Computed values

We ran rev-vdW-DF2//r²SCAN+rVV10 on tricarbonyl(trimethylenemethane)ruthenium adsorbed on amorphous SiO$_2$ bearing 4.1 fluorine atoms per square nanometer (in-plane cell area 1.45 nm²) (remark: not checked against measurements; one patch of a glass that a learned potential made; the slab has a lower form) and found that its adsorption energy of the intact molecule, negative when bound is -0.58 eV.
We ran HSE06 (partly with r²SCAN force constants) + T-matrix and Boltzmann transport on an O substitutional in Si (charge-neutral defect, O relaxed from the lattice site to an interstitial-like position next to a vacancy) (remark: the same calculation in r2SCAN missed its lab check; from a small supercell, whose images affect the defect strongly) and found that its κ$_{lat}$(300 K) at a defect concentration of 1×10¹⁷ cm⁻³ is 172 W/m·K, its κ$_L$ at 300 K with 1 × 10¹⁸ defects/cm³ is 162 W/m·K, its lattice thermal conductivity κ$_l$ (300 K, 1e19 defects/cm³) is 121 W/m·K and its 300 K lattice thermal conductivity at a defect density of 1E20 cm-3 is 52.7 W/m·K.